Simulation summary

With r2SCAN-D4//ωB97X-D3(BJ), we obtain for the gas-phase dissociative ionization e⁻ + InMe2(dmae) → InMe2 + dmae⁺ (rearranged) + 2 e⁻ (dmae: 2-dimethylaminoethoxo) (remark: not checked against measurements) a thermochemical onset at 0 K of 8.87 eV.
Calculations on the dissociative attachment process e + HfClBr₂ → Cl⁻ + HfBr₂ in the gas phase with CCSD(T)//ωB97X-D3(BJ) (remark: not checked against measurements) yield a thermochemical onset at 0 K of 1.58 eV.
Calculations on the gas-phase DI process e⁻ + Se(SiH₃)Cl → 2e⁻ + SeCl⁺ + SiH₃ with ωB97M-V//ωB97X-D3(BJ) (remark: not checked against measurements) yield a thermochemical onset at 0 K of 12.33 eV.
Calculations on the gas-phase dissociative ionization e⁻ + GaCl2(NMe3) → GaCl(NMe3) + Cl⁺ + 2 e⁻ with ωB97M-V//ωB97X-D3(BJ) (remark: not checked against measurements) yield a thermochemical onset at 0 K of 15.61 eV.